DFT results

Formula & Symmetry & Method & Remark & Energy of mixing from InSb and InN in the F-43m structure [meV/atom] \\
\hline
In2SbN & P-4m2 & DFT-HSE06 & doubtful: it includes the strain energy of another functional's geometry & 399.1 \\